Calculated properties

At the r2SCAN+D3(BJ) level, ThTe2I2 (space group C2/m) shows a calculated VBM–CBM gap of 1.06 eV.